Computed values

| Formula | System | Theory | Remark | Band shift due to the defect at cation plane 7, relative to E_F [eV] | Band shift due to the defect at cation plane 8, relative to E_F [eV] |
|---|---|---|---|---|---|
| (0001)-oriented wurtzite AlN between short-circuited (110)-oriented RhAl electrodes | 8 cation planes thick, CsCl-type RhAl strained to fit the film, abrupt single-domain model, polarized from bottom to top, with one N moved from the film's outermost layer into the electrode at the bottom interface, one per 83 Å², neutral cell, planes counted from the interface that the polarization points away from | r2SCAN+rVV10 | not checked against measurements; the electrode is strained by up to 6.4%; an electrode reconstructed | 0.02 | 0.02 |